First-principles data

formula; space group; method; heat of formation [eV per atom]
B4C2Ti3; R-3m; r2SCAN; -0.56